First-principles data

Compound & Space group & Case & Functional & r2SCAN+G0W0 band gap with SOC [eV] & Conduction band edge spin splitting (r2SCAN+G0W0 with SOC) [eV] & Onset of unoccupied d states measured from the conduction band bottom (G0W0+SOC, r2SCAN starting point) [eV] \\
\hline
monoclinic B$_2$O$_4$V & C2/c & start: r²SCAN & spin-polarised G₀W₀@r2SCAN (with r2SCAN+U's spin-orbit coupling added) & 4.61 & 0.00 & 0.00 \\